DFT results

HSE06 on r2SCAN+rVV10 geometries predicts that antipolar orthorhombic (Pbca) ZrO2 with Er on 6.25% of the cation sites and compensating vacancies on 1.56% of the O sites (clamped to the polar phase's (111) plane at +2% biaxial strain, in its own lowest orientation, one quasi-random Zr30Er2O63 cell) (remark: not checked against measurements; 4f levels left out) has a highest occupied energy level vs. that of the ferroelectric Pca2_1 film, aligned on the anions of -0.07 eV and an anion-aligned conduction band edge, with the polar Pca21 film's conduction band edge as zero of 0.10 eV.